Calculated properties

HSE06 run on alpha-quartz SiO2 (P3221), B on Si's site next to Sn on Si's site, charge 0, spin 1/2, about C1 symmetry, nucleus: Si with 4 O at 1.61 to 1.63 Å, 3.86 Å from the atom with the most spin (remark: the isotropic part lacks core polarization) finished: weakest principal silicon-29 hyperfine coupling = 0.80 MHz, ²⁹Si principal hyperfine coupling constant (intermediate in magnitude) = 1.31 MHz, ²⁹Si HF tensor principal value A_ii (largest in magnitude) = 1.33 MHz
HSE06 run on diamond cubic Si (Fd-3m), F_i–O_i complex, charge 0, spin 1/2, about Cs symmetry, nucleus: Si with 4 Si at 2.34 to 2.36 Å, 5.39 Å from the atom with the most spin, mean of 2 alike (remark: this charge is never the stable one; the isotropic part lacks core polarization) finished: weakest principal silicon-29 hyperfine coupling = -50.5 MHz, ²⁹Si principal hyperfine coupling constant (intermediate in magnitude) = -50.6 MHz, ²⁹Si HF tensor principal value A_ii (largest in magnitude) = -60.1 MHz